Computed values

| Formula | Symmetry | System | Theory | Result |
|---|---|---|---|---|
| NaAg3ZrSe4 | P-43m | +1% biaxial strain in the (111) plane | GGA-PBEsol | E(ε) − E(0) 0.555 meV atom⁻¹; avg. in-plane stress (+ = tension) 0.334 GPa |
| ordered MgSe0.5Te0.5 | R-3m, rhombohedral | under uniaxial strain of -0.5% in the [1-100] direction | PET-OMat-S (machine-learned potential) | E(ε) − E(0) 0.171 meV atom⁻¹; uniaxial tensile stress (negative in compression) -0.450 GPa |